DFT results

* SbTe₂ (space group C2/m, No. 12): r2SCAN+rVV10 exfoliation energy (E_exf) 29.6 meV Å⁻²
* Ti₂Hf₃Lu (space group P-62m, No. 189): r²SCAN magnetic moment 0.00 μB/atom
* OsUAgO₆ (space group P2₁, No. 4): r²SCAN calculated bandgap energy 0.25 eV
* InLi₃ (space group R-3m, No. 166): PBE density 3.06 g/cm^3, decomposition energy ΔEd (compound minus competing phases) 1 meV per atom, cohesive energy per atom 2.04 eV atom⁻¹, total DOS at the Fermi energy 0.29 per eV per atom
* Al₉Ni₂Hf₈ (space group P-6m2, No. 187): r²SCAN E_form -0.52 eV atom⁻¹
* AgLiF₄ (space group C2/c, No. 15): r²SCAN density 4.42 g/cm^3, decomposition energy ΔEd (compound minus competing phases) -48 meV per atom, cohesive energy per atom 3.22 eV atom⁻¹
* CaMn2Si2 (space group I4/mmm): PBE maximum local magnetic moment 1.99 μ_B, magnetization 0.00 T, absolute value of the spin polarization at EF 0.0 %, ferromagnetic stabilization energy relative to the lowest competing magnetic order -17 meV per magnetic atom
* PbAg₂BaS₃ (space group R-3m, No. 166): HSE06 calculated bandgap energy 1.38 eV
* YGdI₆ (space group R-3, No. 148): r2SCAN+rVV10 density 5.09 g/cm^3, decomposition energy ΔEd (compound minus competing phases) 56 meV per atom, cohesive energy per atom 3.72 eV atom⁻¹
* MgMnO₄B (space group P2₁/c, No. 14): r2SCAN+U+rVV10 magnetic moment 0.00 μB/atom
* KRuSe2 (space group C2/c): r2SCAN linear response linear-response magnon bandwidth W 229 meV, paramagnetic Curie temperature θp from linear-response theory -521 K, magnon velocity from linear response 79.0 km/s, Néel temperature in the mean-field approximation (linear response) 687 K
* Co₆Fe₆Sc (space group R-3m, No. 166): r²SCAN density 7.81 g/cm^3, decomposition energy ΔEd (compound minus competing phases) 58 meV per atom, cohesive energy per atom 4.82 eV atom⁻¹, total DOS at the Fermi energy 0.39 per eV per atom
* LiCrGeS4 (space group Imma): r²SCAN E_form -0.82 eV atom⁻¹
* Sr₃Ge₄O₅Se₆ (space group Cm, No. 8): HSE06 calculated minimum direct band gap 3.40 eV
* NiZrHf (space group Pnma, No. 62): r²SCAN bulk modulus 128 GPa
* PbAgI₃ (space group R-3, No. 148): r2SCAN+rVV10 bulk modulus 28 GPa
* K2HfI6 (space group I4/m): vdW-DF-cx magnetic moment 0.00 μB/atom
* TiSrN₂ (space group P4/nmm, No. 129): r²SCAN density 4.68 g/cm^3, decomposition energy ΔEd (compound minus competing phases) -137 meV per atom
* Tc₂Sm₂O₆N (space group I4₁md, No. 109): r²SCAN E_form -2.41 eV atom⁻¹
* PbNbBF₁₀ (space group P1, No. 1): r2SCAN+rVV10 static dielectric constant 8.5
* CuRh₂Ca₂Si₃ (space group Amm2, No. 38): r²SCAN E_form -0.82 eV atom⁻¹
* AuK₃Cl₂ (space group I4/mmm, No. 139): r2SCAN+rVV10 shear elastic modulus 9 GPa, Young's modulus 23 GPa
* antifluorite sodium sulfide (space group Fm-3m, No. 225): PBE bulk modulus 28 GPa; vs expt.: bulk modulus = 49.4 GPa (antifluorite, isothermal, literature value used as model input)
* Zn₁₁Ta₄ (space group I4/mmm, No. 139), non-spin-polarized: r²SCAN calculated bandgap energy 0.00 eV